First-principles data

We ran MACE-MPA-0 (machine-learned potential) on MnCoPdFe [P4mm] and found that its V/N is 13.2 Å³/atom.